{"compound": "MnFe4PtNi4(110) surface", "space_group": "P4mm", "system": "3.6 Å film", "method": "HSE06", "density of states within about 0.2 eV of the Fermi level [states/eV per atom]": 0.227, "spin polarisation near the Fermi level [%]": 8.69, "largest spin moment on one atom [μB]": 4.287}
{"compound": "Ti4CoCu3(100) surface", "space_group": "I4mm", "system": "8.6 Å film", "method": "r²SCAN+rVV10", "density of states within about 0.2 eV of the Fermi level [states/eV per atom]": 0.792}
{"compound": "Zr4GaPN2(11-20) surface", "space_group": "P-6m2", "system": "8.3 Å film", "method": "HSE06", "density of states within about 0.2 eV of the Fermi level [states/eV per atom]": 0.343}
{"compound": "La3Si2C2(100) surface", "space_group": "I4/mmm", "system": "9.5 Å film", "method": "LDA", "density of states within about 0.2 eV of the Fermi level [states/eV per atom]": 0.758}
{"compound": "YHf2N3(11-20) surface", "space_group": "P-3m1", "system": "6.5 Å film", "method": "HSE06", "density of states within about 0.2 eV of the Fermi level [states/eV per atom]": 0.310}
{"compound": "Ta3Ni2(110) surface", "space_group": "I4/mmm", "system": "6.7 Å film", "method": "HSE06", "density of states within about 0.2 eV of the Fermi level [states/eV per atom]": 0.944}
{"compound": "PtPdTe3Se", "space_group": "P3m1", "method": "r²SCAN", "density of states within about 0.2 eV of the Fermi level [states/eV per atom]": 0.469}
{"compound": "Mg2Zn2Al(100) surface", "space_group": "P4/mbm", "system": "13.2 Å film", "method": "PBEsol", "density of states within about 0.2 eV of the Fermi level [states/eV per atom]": 0.437}
{"compound": "half-Heusler ScPtSn(110) surface", "system": "11.2 Å film", "method": "BEEF-vdW", "density of states within about 0.2 eV of the Fermi level [states/eV per atom]": 0.822}
{"compound": "CrAl", "space_group": "Imma", "system": "(110) surface, 6.1 Å film", "method": "TASK", "remark": "doubtful", "density of states within about 0.2 eV of the Fermi level [states/eV per atom]": 0.462, "spin polarisation near the Fermi level [%]": 4.99, "largest spin moment on one atom [μB]": 3.880}
{"compound": "LaAu4AgGa2(11-20) surface", "space_group": "R-3m", "system": "8.9 Å film", "method": "HSE06", "remark": "doubtful", "density of states within about 0.2 eV of the Fermi level [states/eV per atom]": 0.338}
{"compound": "Co2Pd3Ni(11-20) surface", "space_group": "P3m1", "system": "3.9 Å film", "method": "r²SCAN", "density of states within about 0.2 eV of the Fermi level [states/eV per atom]": 0.936, "spin polarisation near the Fermi level [%]": -59.94, "largest spin moment on one atom [μB]": 2.221}
{"compound": "Sc5AuAl4", "space_group": "P4/mmm", "system": "(110) surface, 7.1 Å film", "method": "PBEsol", "density of states within about 0.2 eV of the Fermi level [states/eV per atom]": 1.057}
{"compound": "Ni2Cu(001) surface", "space_group": "I4_1/amd", "system": "10.5 Å film", "method": "vdW-DF2", "density of states within about 0.2 eV of the Fermi level [states/eV per atom]": 1.181, "largest spin moment on one atom [μB]": 0.569}
{"compound": "lanthanum monoxide (LaO)", "system": "(110) film, about 10 Å thick", "method": "r²SCAN", "density of states within about 0.2 eV of the Fermi level [states/eV per atom]": 0.664}
{"compound": "W2Pt4Ni3", "system": "(100) film, about 8 Å thick (on the ordered crystal's own axes), with Co for the outermost Ni", "method": "HSE06", "density of states within about 0.2 eV of the Fermi level [states/eV per atom]": 0.381, "spin polarisation near the Fermi level [%]": -6.02, "largest spin moment on one atom [μB]": 2.129}
{"compound": "Pd4Au4Ag", "system": "(100) film, about 8 Å thick (on the ordered crystal's own axes), with Li for the outermost Au", "method": "r²SCAN", "remark": "doubtful", "density of states within about 0.2 eV of the Fermi level [states/eV per atom]": 0.568}
{"compound": "MgAu4Zn2Al(10-10) surface", "space_group": "R-3m", "system": "5.2 Å film", "method": "r²SCAN", "remark": "doubtful", "density of states within about 0.2 eV of the Fermi level [states/eV per atom]": 0.276}
{"compound": "RuRh2NiAl4(110) surface", "space_group": "P4mm", "system": "4.2 Å film", "method": "r²SCAN", "density of states within about 0.2 eV of the Fermi level [states/eV per atom]": 0.621}
{"compound": "Ti6Al2O", "system": "(0001) film, about 9 Å thick (on the ordered crystal's own axes), with Sn for the outermost Ti", "method": "HSE06", "density of states within about 0.2 eV of the Fermi level [states/eV per atom]": 0.331}
{"compound": "MnFe2Co(110) surface", "space_group": "Pmm2", "system": "5.7 Å film", "method": "PBEsol", "density of states within about 0.2 eV of the Fermi level [states/eV per atom]": 1.359, "largest spin moment on one atom [μB]": 3.376}
{"compound": "Y5IrZn4", "space_group": "P4/mmm", "method": "LDA", "density of states within about 0.2 eV of the Fermi level [states/eV per atom]": 0.829}
{"compound": "V3Mo2Rh(110) surface", "space_group": "P4/mmm", "system": "6.4 Å film", "method": "r²SCAN+SOC", "density of states within about 0.2 eV of the Fermi level [states/eV per atom]": 1.059}
{"compound": "Zr6C5(110) surface", "space_group": "C2/m", "system": "4.7 Å film", "method": "HSE06", "density of states within about 0.2 eV of the Fermi level [states/eV per atom]": 0.607}